Experimentally, Ir2Si (Pnma) has a density of 17.066 g/cm³ (X-ray).
Q: What does LDA give for Ir2Si (space group Pnma)?
A: The density is 17.38 g/cm³, the energy above competing phases is 37 meV/atom and the states at Fermi level is 0.48 per eV per atom.